formula & space group & case & functional & remark & result \\
\hline
TeSe5 & C2 & neutral Te interstitial, 36-atom cell, Te-rich & PBEsol & - & formation energy 1.95 eV \\
PtCoLa2O6(010) slab & P21/c & 11.6 Å film & r²SCAN & doubtful & ionization energy 5.14 eV \\
VTaSi2As2 & P4mm & Cr substitutional on vanadium, 1 in 4 & HISS & - & density of states within about 0.4 eV of the Fermi level 0.162 states/eV per atom; spin polarisation near the Fermi level -22.38 %; net spin moment of the cell 3.24 μB; largest spin moment on one atom 2.936 μB \\
KAg2VO4 & I-42m & (100) surface, 11.6 Å film & PBEsol & - & electron affinity 4.21 eV \\
FeNi5As & P4/mmm & - & mBEEF & - & density of states within about 0.4 eV of the Fermi level 0.532 states/eV per atom; spin polarisation near the Fermi level -36.04 %; largest spin moment on one atom 3.325 μB \\
AuSr4N2I & R-3m & neutral vacancy on the Sr sublattice (site 2 of 2), 32-atom cell & r²SCAN & - & calculated widest gap near the Fermi level 0.331 eV; calculated gap between filled and empty levels 0.089 eV \\
PtFe8 & I4/mmm & - & EAM (force field) & - & shear modulus (Hill average) 85.96 GPa; Young's modulus (Hill average) 224.8 GPa; elastic constant C11 259.3 GPa; elastic constant C12 161.4 GPa; elastic constant C13 163.8 GPa; elastic constant C33 257.6 GPa \\
ZnHgSSe(010) slab & Pm & 14.1 Å film & vdW-DF2 & - & ionization energy 5.83 eV \\